DFT results

Formula	Symmetry	System	Functional	Remark	Result
(11-20) trigonal RuTlTeO6 surface	P312	5.3 Å thin film	HISS	doubtful	computed bandgap energy 1.43 eV
(10-11) rhombohedral Sc4HfN4 surface	R-3m	11.0 Å thin film	DFT (r2SCAN)	-	work function Φ 3.42 eV